Computed values

Cs₂AgCuF₆ (P4₂/mnm)
functional: r2SCAN
calculated density: 5.51 g/cm3
crystal binding energy relative to isolated atoms: 3.57 eV/atom

GdTaRu₄Si₃ (P4/nmm)
functional: r2SCAN
calculated density: 9.77 g/cm3
crystal binding energy relative to isolated atoms: 6.50 eV/atom
density of states at the Fermi level: 0.20 per eV per atom

Rb3BAs2 (C2/c)
functional: HSEsol
calculated minimum direct energy gap: 2.36 eV
calculated density: 3.43 g/cm3
signed distance to the hull of all other phases (positive above): -9 meV/atom
measured: density = 3.334 g/cm³ (monoclinic, single crystal, X-ray density)

U₅P₂S₃ (R3̄m)
functional: r2SCAN
signed distance to the hull of all other phases (positive above): 14 meV/atom
crystal binding energy relative to isolated atoms: 5.90 eV/atom
density of states at the Fermi level: 0.76 per eV per atom

CaCoNi₂B₂ (P6/mmm)
functional: r2SCAN
enthalpy of formation: -0.32 eV/atom

Rb2HfI6 (Fm-3m)
functional: r²SCAN+rVV10
magnetic moment per atom: 0.00 μ_B/atom

BaTaN₂ (P4/nmm)
functional: r2SCAN
V/N: 17.1 Å³/atom

CuMn₂Cr₂O₈ (Imm2)
functional: r2SCAN
remark: the magnetic order is undecided
highest magnetic moment on any atom: 2.59 μ_B
saturation magnetization: 0.93 T
magnetic energy difference ΔE = E_other − EFM (lowest-energy other order): 0.0 meV per magnetic atom

KCuPtS₃ (Cmcm)
functional: PBE
enthalpy of formation: -0.49 eV/atom

CrO₃ (Ama2)
functional: r²SCAN+U+rVV10
calculated minimum direct energy gap: 2.32 eV
measured: optical gap = 2.0 eV (crystalline)

AgUOsO₆ (P2₁)
functional: r²SCAN+U
highest magnetic moment on any atom: 1.13 μ_B
saturation magnetization: 0.00 T
magnetic energy difference ΔE = E_other − EFM (lowest-energy other order): -88 meV per magnetic atom

C₂N₄TeS (P2₁)
functional: r²SCAN+D4
V/N: 16.4 Å³/atom

PrSiB3 (I-4m2), no spin
functional: PBE
enthalpy of formation: -0.49 eV/atom

Cs2TlTaS4 (P21212)
functional: r²SCAN+rVV10
magnetic moment per atom: 0.00 μ_B/atom

Li2CoTiO4 (C2)
functional: HSE06
Eg^HSE06: 2.35 eV

Hf₂Zr₃N₆ (C2/m)
functional: r2SCAN
enthalpy of formation: -1.85 eV/atom

Ca₂EuVO₆ (R3̄)
functional: r2SCAN
highest magnetic moment on any atom: 5.92 μ_B
saturation magnetization: 0.55 T
magnetic energy difference ΔE = E_other − EFM (lowest-energy other order): 3 meV per magnetic atom

Sr2Ta2Mo2O13 (Fmm2)
functional: r2SCAN
enthalpy of formation: -2.78 eV/atom

CsAgCuF₆ (C2/c)
functional: r2SCAN
calculated density: 4.72 g/cm3
signed distance to the hull of all other phases (positive above): 3 meV/atom
crystal binding energy relative to isolated atoms: 3.35 eV/atom

PbCrO(BO₃) (Pnma)
functional: r2SCAN
calculated minimum direct energy gap: 2.24 eV

KI (P6̄m2)
functional: r2SCAN
calculated density: 3.06 g/cm3
signed distance to the hull of all other phases (positive above): 48 meV/atom
crystal binding energy relative to isolated atoms: 2.71 eV/atom
measured: KI (B1, Fm-3m): density = 3.13 g/cm³; KI (Fm-3m): cohesive energy = 2.7 eV per atom

WCr (Pm3̄m)
functional: PBE
magnetic moment per atom: 0.00 μ_B/atom

NiIr4 (I4/mmm)
functional: r2SCAN
bulk elastic modulus: 344 GPa

Ba₂GaSn₃H (P3m1)
functional: r2SCAN
magnetic moment per atom: 0.00 μ_B/atom